Simulation summary

[r²SCAN+D3(BJ)] CH7N7O4 (Pc), at 2 GPa: maximum first-shell bond length around hydrogen = 1.017 Å, volumetric strain = -8.183 %
[PBEsol] Ag2SnSe3 (Cmc2_1): V/N = 27.0 Å³/atom
[PBEsol] RuCo4Ag3 (Pmmm): mass density = 10.36 g cm⁻³, average nearest-neighbor distance ⟨dNN⟩ = 2.601 Å, unit-cell parameter a = 3.679 Å, unit-cell edge length b = 3.804 Å, unit cell dimension c = 7.568 Å, average distance from the Ag site to its 12 nearest neighbors = 2.667 Å
[AM05] PtHgF6 (R-3) (remark: doubtful: it includes the strain energy of another functional's geometry): formation energy per atom = -1.31 eV per atom